When BaSrAuP (F$\bar{4}$3m, cubic) is calculated with r²SCAN+rVV10, the energy separation between the two highest valence bands is 0.78 eV.
We ran r²SCAN+rVV10 on C$_{6}$H$_{14}$Cl$_{2}$N$_{8}$Sn (P2$_{1}$/c, monoclinic) and found that its energy separation between the two highest valence bands is 0.00 eV.
We ran DFT-r2SCAN on BaAg$_{2}$Nb$_{2}$O$_{7}$ (Imm2, orthorhombic) and found that its energy separation between the two highest valence bands is 0.20 eV.
When C$_{2}$H$_{3}$CdCl$_{2}$N$_{3}$S (P2$_{1}$/c, monoclinic) is calculated with r²SCAN+rVV10, the energy separation between the two highest valence bands is 0.00 eV.
When BaWTeO$_{5}$F$_{2}$ (P2$_{1}$/c, monoclinic) is calculated with DFT-r2SCAN, the energy separation between the two highest valence bands is 0.10 eV.
We ran r²SCAN+rVV10 on C$_{14}$H$_{24}$LiP (P$\bar{1}$, triclinic) and found that its energy separation between the two highest valence bands is 0.00 eV.
We ran DFT-r2SCAN on K2La2O(BO3)2 (P21/c) and found that its energy separation between the two highest valence bands is 0.00 eV.
We ran r²SCAN+rVV10 on Au$_{3}$TaSe$_{4}$ (P$\bar{4}$3m, cubic) and found that its energy separation between the two highest valence bands is 0.00 eV.
We ran r²SCAN+rVV10 on In$_{2}$ZrS$_{3}$ (P2$_{1}$/m, monoclinic) and found that its energy separation between the two highest valence bands is 1.10 eV.
When Sr$_{6}$P$_{3}$N (R$\bar{3}$, rhombohedral) is calculated with r²SCAN+rVV10, the energy separation between the two highest valence bands is 0.07 eV.
When CsCuF$_{6}$ (R$\bar{3}$m, rhombohedral) is calculated with DFT-r2SCAN, the energy separation between the two highest valence bands is 0.12 eV.
When C$_{6}$H$_{14}$Cl$_{4}$N$_{2}$Pd (P$\bar{1}$, triclinic) is calculated with r²SCAN+rVV10, the energy separation between the two highest valence bands is 0.08 eV.
We ran DFT-r2SCAN on Rb3AsO3 (P213) and found that its energy separation between the two highest valence bands is 0.00 eV.
We ran r²SCAN+rVV10 on Cs2HfBi2 (Ibam) and found that its energy separation between the two highest valence bands is 0.83 eV.
We ran r²SCAN+rVV10 on Ca2PbMgBr8 (P2/m) and found that its energy separation between the two highest valence bands is 0.46 eV.
When Sr$_{8}$As$_{5}$Cl (I$\bar{4}$, tetragonal) is calculated with r²SCAN+rVV10, the energy separation between the two highest valence bands is 0.00 eV.
When Rb$_{2}$BeF$_{4}$ (rubidium fluoroberyllate) (Pnma, orthorhombic) is calculated with DFT-r2SCAN, the energy separation between the two highest valence bands is 0.00 eV.
We ran r²SCAN+rVV10 on Fr$_{2}$NaScBr$_{6}$ (Fm$\bar{3}$m, cubic) and found that its energy separation between the two highest valence bands is 0.00 eV.
We ran r²SCAN+rVV10 on Ba2AgO2Br (R-3m) and found that its energy separation between the two highest valence bands is 0.02 eV.
We ran r²SCAN+rVV10 on C$_{17}$H$_{18}$Br$_{2}$N$_{2}$O (C2/c, monoclinic) and found that its energy separation between the two highest valence bands is 0.00 eV.
When RbPO3 (Pnma) is calculated with DFT-r2SCAN, the energy separation between the two highest valence bands is 0.00 eV.
When ordered Sn$_{0.5}$Ge$_{0.5}$Te (R3m, rhombohedral) is calculated with r²SCAN+rVV10, the energy separation between the two highest valence bands is 1.25 eV.
When Cu$_{2}$ZrTeSeS (C2/m, monoclinic) is calculated with DFT-r2SCAN, the energy separation between the two highest valence bands is 0.29 eV.
We ran r²SCAN+rVV10 on Ba3Sr3As4P2 (P-62m) and found that its energy separation between the two highest valence bands is 0.00 eV.